SiF₄ on Si(100)(2×1) with a single OH and a single H on each dimer, the OH groups aligned on one side of the row, undissociated, 0.85 molecules/nm² by r2SCAN+rVV10 (remark: not checked against measurements) => adsorbate binding energy E_b (more negative = stronger binding) -0.43 eV
EtNH2 adsorbed on α-cristobalite SiO2(101) with 4.9 single silanols per nm², coverage 0.61 per nm², intact by RPBE-D3//r2SCAN+rVV10 (remark: the same calculation in r2SCAN+rVV10 missed its lab check) => adsorbate binding energy E_b (more negative = stronger binding) -0.87 eV
adsorbed SiH₄ on β-Si₃N₄(0001) with surface densities of 6.0 nm⁻² NH₂ and 6.0 nm⁻² NH, undissociated, 0.67 molecules/nm² by RPA+rSE@PBEsol//r2SCAN+rVV10 (remark: not checked against measurements) => adsorbate binding energy E_b (more negative = stronger binding) -0.22 eV
hexafluoroacetylacetone (enol) adsorbed on TiN(111), with a full layer of O in the places of the next N, and H on one O in three, undissociated, 1.08 molecules/nm² by r2SCAN+rVV10 (remark: not checked against measurements; an idealized termination; a bond of the surface opens) => adsorbate binding energy E_b (more negative = stronger binding) -1.33 eV
acetylacetone (enol) adsorbed on bare monoclinic HfO2(001), undissociated, 0.95 molecules/nm² by rev-vdW-DF2//r2SCAN+rVV10 (remark: the surface is metastable, as it has a lower form; at best metastable, as a reacted form is lower in r2SCAN+rVV10; a bond of the surface opens) => adsorbate binding energy E_b (more negative = stronger binding) -2.30 eV
atomic F adsorbed on Ir(111) precovered with 2.9 I per nm², 1.03 nm² cell by optB88-vdW//rev-vdW-DF2 (remark: the same calculation in rev-vdW-DF2 missed its lab check on clean surfaces) => adsorption energy ΔE_ads (exothermic negative) -3.87 eV, change in adsorption energy relative to the clean surface (positive = weaker binding) -0.25 eV
MoO2Cl2 adsorbed on Mo(110) precovered with 10.7 O per nm², 1.12 nm² cell by rev-vdW-DF2 (remark: this method missed its lab check on clean surfaces; the layer rearranges into a higher form than its reference, and a lower one may exist; an adsorbed state may be short-lived; it may split as it lands; the layer has a lower arrangement that the search missed) => adsorption energy ΔE_ads (exothermic negative) -2.75 eV, change in adsorption energy relative to the clean surface (positive = weaker binding) 2.24 eV
thiophene adsorbed on Co(0001), with a full layer of H in fcc hollows, coverage 1.19 per nm², intact by r2SCAN+rVV10 (remark: not checked against measurements; at best metastable, as a reacted form is lower in r2SCAN+rVV10) => adsorbate binding energy E_b (more negative = stronger binding) -0.49 eV